DFT results

Formula & Space group & System & Method & Remark & Result \\
\hline
V2MnCo9 & P4/mmm & - & r2SCAN & doubtful & lattice parameter along the a axis 3.537 angstrom; unit-cell parameter c 10.75 angstrom \\
Cd2BaLi2Si2 & C2/m, No. 12 & - & PBEsol & - & atomic volume 21.5 Å^3/atom \\
AuAg5Zn6 & Cmmm & (010) surface, 13.1 Å film & HSE06 & doubtful: it includes the strain energy of another functional's geometry & surface energy 0.91 J/m² \\
Ti2S3 & P-31c, No. 163 & neutral missing S atom, 40-atom supercell, Ti-rich conditions & PBEsol & - & defect formation enthalpy ΔH_f 0.95 eV \\